DFT results

| compound | space group | functional | result |
|---|---|---|---|
| B5N2P2As | I-4m2 | GFN1-xTB (tight binding) | elastic constant C13 124.1 GPa; elastic constant C33 395.8 GPa; elastic constant C44 183.0 GPa; Poisson's ratio (Hill average) 0.192; Vickers hardness (empirical estimate) 24.67 GPa |
| tetragonal Ni4Pt4Mg | I4/mmm | DFT-PBEsol | elastic constant C13 178.3 GPa; elastic constant C33 290.6 GPa; elastic constant C44 136.3 GPa; highest zone-centre vibration of the computed cell 364.1 cm⁻¹; largest spin moment on one atom 0.395 μB; Poisson's ratio (Hill average) 0.310 |
| hexagonal Ba2Li2PSb | P-6m2 | DFT-PBEsol | elastic constant C13 22.60 GPa; elastic constant C33 53.92 GPa; elastic constant C44 29.63 GPa; Poisson's ratio (Hill average) 0.208; longitudinal speed of sound in a polycrystal 4.076 km/s; transverse speed of sound in a polycrystal 2.475 km/s |
| rhombohedral TiBi2SrO6 | R3 | DFT-PBEsol | elastic constant C13 49.40 GPa; elastic constant C33 89.42 GPa; elastic constant C44 28.64 GPa; Poisson's ratio (Hill average) 0.379 |
| Nb2Co2GaSb | I-42d | DFT-PBEsol | elastic constant C13 110.0 GPa; elastic constant C33 318.3 GPa; elastic constant C44 84.17 GPa; Poisson's ratio (Hill average) 0.281; longitudinal speed of sound in a polycrystal 5.971 km/s; transverse speed of sound in a polycrystal 3.295 km/s |
| rhombohedral Au3Sr | R-3m | DFT-PBEsol | elastic constant C13 29.25 GPa; elastic constant C33 67.33 GPa; elastic constant C44 17.60 GPa; Poisson's ratio (Hill average) 0.343; longitudinal speed of sound in a polycrystal 2.736 km/s; transverse speed of sound in a polycrystal 1.338 km/s |
| tetragonal Al2CuCo3 | P4mm | DFT-PBEsol | elastic constant C13 162.3 GPa; elastic constant C33 217.5 GPa; elastic constant C44 148.1 GPa; largest spin moment on one atom 1.400 μB; Poisson's ratio (Hill average) 0.295; longitudinal speed of sound in a polycrystal 6.462 km/s |
| rhombohedral Zn5Cd2S5Se2 | R3m | DFT-PBEsol | elastic constant C13 44.28 GPa; elastic constant C33 125.5 GPa; elastic constant C44 22.31 GPa; Poisson's ratio (Hill average) 0.330 |
| VPd2Au | R3m | DFT-PBEsol | elastic constant C13 129.2 GPa; elastic constant C33 303.9 GPa; elastic constant C44 41.46 GPa; Poisson's ratio (Hill average) 0.374; longitudinal speed of sound in a polycrystal 4.532 km/s; transverse speed of sound in a polycrystal 2.031 km/s |
| BaLa2Co | P-3m1 | DFT-PBEsol | elastic constant C13 11.58 GPa; elastic constant C33 30.67 GPa; elastic constant C44 7.88 GPa; Poisson's ratio (Hill average) 0.309; longitudinal speed of sound in a polycrystal 2.481 km/s; transverse speed of sound in a polycrystal 1.304 km/s |
| tetragonal InTa3 | P4/mmm | SG4 | elastic constant C13 126.7 GPa; elastic constant C33 221.0 GPa; elastic constant C44 106.5 GPa; Poisson's ratio (Hill average) 0.293; longitudinal speed of sound in a polycrystal 4.346 km/s; transverse speed of sound in a polycrystal 2.352 km/s |
| tetragonal AgPd2V | P4/mmm | DFT-PBEsol | elastic constant C13 141.9 GPa; elastic constant C33 244.0 GPa; elastic constant C44 84.81 GPa; Poisson's ratio (Hill average) 0.332; longitudinal speed of sound in a polycrystal 5.041 km/s; transverse speed of sound in a polycrystal 2.529 km/s |
| tetragonal Co4MnGe6 | I-42m | DFT-PBEsol | elastic constant C13 98.46 GPa; elastic constant C33 259.3 GPa; elastic constant C44 84.03 GPa; largest spin moment on one atom 3.974 μB; Poisson's ratio (Hill average) 0.284; longitudinal speed of sound in a polycrystal 5.681 km/s |
| tetragonal ZnSr2O2I2 | I4/mmm | rVV10 | elastic constant C13 16.64 GPa; elastic constant C33 30.44 GPa; elastic constant C44 15.14 GPa; Poisson's ratio (Hill average) 0.248 |
| SrPtTeO6 | P312 | DFT-PBEsol | elastic constant C13 61.80 GPa; elastic constant C33 109.8 GPa; elastic constant C44 42.71 GPa; Poisson's ratio (Hill average) 0.308; longitudinal speed of sound in a polycrystal 5.004 km/s; transverse speed of sound in a polycrystal 2.638 km/s |
| trigonal PbCa2I6 | P-31m | DFT (LDA) | elastic constant C13 12.87 GPa; elastic constant C33 27.25 GPa; elastic constant C44 9.32 GPa; Poisson's ratio (Hill average) 0.292 |